First-principles data

At the PBEsol level, Al2ScN3 (Cmc2_1) shows an E_f of -1.53 eV/atom.
According to LDA, Ta3B2 (P4/mbm) has an E_f of -0.71 eV/atom.
At the PBEsol level, Bi2Mg2NaCs (P4mm) shows an E_f of -0.44 eV/atom.
At the r2SCAN+SOC level, Ba4H4At3Br (I4mm) shows an E_f of -1.35 eV/atom.
According to HSE06, Zn2HfSb (I-4m2) (remark: doubtful: it includes the strain energy of another functional's geometry) has an E_f of -0.26 eV/atom.
According to MACE-MPA-0 (machine-learned potential), HfY2P3 (I4/mmm) has an E_f of -1.49 eV/atom.
At the LDA level, TiTaAu (P4/nmm) shows an E_f of -0.32 eV/atom.
According to r2SCAN+D3(BJ)-ATM, Ag4NaBr5 (I4/mmm) (remark: doubtful: it includes the strain energy of another functional's geometry) has an E_f of -0.85 eV/atom.
According to r²SCAN, CuSr2O2I (R-3m) has an E_f of -2.21 eV/atom.
According to HSE06, Na3SeO4F (P-43m) has an E_f of -1.70 eV/atom.
At the MACE-MPA-0 (machine-learned potential) level, AgBaO2 (P4/mmm) shows an E_f of -1.55 eV/atom.
According to MACE-MPA-0+D3(BJ) (machine-learned potential), HfBr4 (P2/c) has an E_f of -1.74 eV/atom. In experiments on HfBr4 (cubic, Pa-3), the formation enthalpy is -766.1 kJ/mol (298 K).
At the rMS-RPBEl level, CuWNi2 (P4/mmm) shows an E_f of 0.02 eV/atom.
At the mBEEF level, Al7P2AsSb4 (R3m) (remark: doubtful: it includes the strain energy of another functional's geometry) shows an E_f of -0.40 eV/atom.
At the r²SCAN level, Hg2Cd5S6Se (Imm2) shows an E_f of -0.65 eV/atom.
According to PBEsol, NbZr3Si4 (Pm) has an E_f of -0.92 eV/atom.
According to r2SCAN+rVV10, Sn3Mg5Se8 (R-3m) (remark: doubtful: it includes the strain energy of another functional's geometry) has an E_f of -1.02 eV/atom.
According to RPA@r2SCAN, Al2AsSb (R3m) has an E_f of -0.46 eV/atom.
At the r2SCAN+rVV10 level, Mn3B4 (Immm) shows an E_f of -0.44 eV/atom. When it is measured, the formation enthalpy is -236.4 kJ/mol, or -0.35 eV/atom (orthorhombic, 298 K).
According to TPSS, Al3PtHf3Si2 (P-62m) has an E_f of -0.73 eV/atom.
At the HSE06 level, ZnCu2SiS2Te2 (Fmm2) shows an E_f of -0.44 eV/atom.
At the r2SCAN+SOC level, Y3Pd2Al (P4/mmm) shows an E_f of -0.76 eV/atom.
According to HSE06, Bi4Mg4RbCs3 (I4mm) has an E_f of -0.58 eV/atom.
According to revTPSS, HgSnS2 (P-3m1) (remark: doubtful: it includes the strain energy of another functional's geometry) has an E_f of -0.28 eV/atom.
At the GAM level, Li2LaInO4 (I-42m) shows an E_f of -1.99 eV/atom.
According to TPSS, AgPt2Mo (P4/mmm) (remark: doubtful: it includes the strain energy of another functional's geometry) has an E_f of -0.23 eV/atom.
According to PBEsol, ZnCdMg2Te4 (R3m) has an E_f of -0.59 eV/atom.
According to LDA, SnMnCu2SSe3 (Cm) (remark: doubtful: it includes the strain energy of another functional's geometry) has an E_f of -0.23 eV/atom.
At the PBEsol level, Pd6ZrSb (P4/mmm) shows an E_f of -0.61 eV/atom.
According to PBEsol, ZrTi2C (P6_3/mmc) has an E_f of -0.50 eV/atom.
At the LDA level, Pb3SeTe2 (Immm) (remark: doubtful: it includes the strain energy of another functional's geometry) shows an E_f of -0.37 eV/atom.
According to PBEsol, CdLiKSe2 (I-4m2) has an E_f of -1.01 eV/atom.